When Sc₂GaN₃ (I4/mmm, No. 139) is calculated with PBEsol, the cell volume per atom is 10.7 A^3/atom.